crystal  space group  theory  result
hexagonal NiCu  P6_3/mmc, #194  DFT-r2SCAN  avg. on-site spring constant k of Ni 143 N/m; avg. on-site spring constant k of Cu 148 N/m
orthorhombic Ag2S  P2_12_12, #18  r2SCAN+rVV10  avg. on-site spring constant k of Ag 74 N/m; avg. on-site spring constant k of S 103 N/m
cubic ZnMnCr4Se8  F-43m, #216  DFT-r2SCAN  avg. on-site spring constant k of Zn 84 N/m; avg. on-site spring constant k of Mn 109 N/m; avg. on-site spring constant k of Cr 171 N/m; avg. on-site spring constant k of Se 133 N/m
monoclinic Sr2Ni(SeO3)2Cl2  P2_1/c, #14  r2SCAN+U  avg. on-site spring constant k of Sr 81 N/m; avg. on-site spring constant k of Ni 159 N/m; avg. on-site spring constant k of Se 564 N/m; avg. on-site spring constant k of Cl 58 N/m; avg. on-site spring constant k of O 227 N/m
monoclinic RbLa2NbO6  C2/m, #12  DFT-r2SCAN  avg. on-site spring constant k of Rb 64 N/m; avg. on-site spring constant k of La 189 N/m; avg. on-site spring constant k of Nb 605 N/m; avg. on-site spring constant k of O 170 N/m
ZrRh3B  Pm-3m  DFT-r2SCAN  avg. on-site spring constant k of Zr 105 N/m; avg. on-site spring constant k of Rh 172 N/m; avg. on-site spring constant k of B 232 N/m
triclinic AgBiP2S6  P-1, #2  r2SCAN+rVV10  avg. on-site spring constant k of Ag 40 N/m; avg. on-site spring constant k of Bi 78 N/m; avg. on-site spring constant k of P 364 N/m; avg. on-site spring constant k of S 146 N/m
orthorhombic ordered Mg0.75Zn0.25O  Cmmm, #65  DFT-r2SCAN  avg. on-site spring constant k of Mg 185 N/m; avg. on-site spring constant k of Zn 149 N/m; avg. on-site spring constant k of O 186 N/m
rhombohedral Ba4LuRe2O12  R-3m, #166  DFT-r2SCAN  avg. on-site spring constant k of Ba 85 N/m; avg. on-site spring constant k of Lu 240 N/m; avg. on-site spring constant k of Re 674 N/m; avg. on-site spring constant k of O 173 N/m
orthorhombic ScSbTe3  Pnma, #62  r2SCAN+rVV10  avg. on-site spring constant k of Sc 101 N/m; avg. on-site spring constant k of Sb 86 N/m; avg. on-site spring constant k of Te 86 N/m
hexagonal Bi2Si3O9  P6_3/m, #176  DFT-r2SCAN  avg. on-site spring constant k of Bi 239 N/m; avg. on-site spring constant k of Si 734 N/m; avg. on-site spring constant k of O 316 N/m
monoclinic SrCu2GeS4  C2, #5  DFT-r2SCAN  avg. on-site spring constant k of Sr 54 N/m; avg. on-site spring constant k of Cu 73 N/m; avg. on-site spring constant k of Ge 253 N/m; avg. on-site spring constant k of S 140 N/m
C24H20BRb  I-42m  r2SCAN+rVV10  avg. on-site spring constant k of Rb 44 N/m; avg. on-site spring constant k of B 486 N/m; avg. on-site spring constant k of C 759 N/m; avg. on-site spring constant k of H 226 N/m
trigonal Mo2C  P-31m, #162  DFT-r2SCAN  avg. on-site spring constant k of Mo 234 N/m; avg. on-site spring constant k of C 266 N/m
monoclinic CsZnH3  P2_1/c, #14  DFT-r2SCAN  avg. on-site spring constant k of Cs 23 N/m; avg. on-site spring constant k of Zn 164 N/m; avg. on-site spring constant k of H 65 N/m
C-type Sc2O3  -  DFT-r2SCAN  avg. on-site spring constant k of Sc 262 N/m; avg. on-site spring constant k of O 196 N/m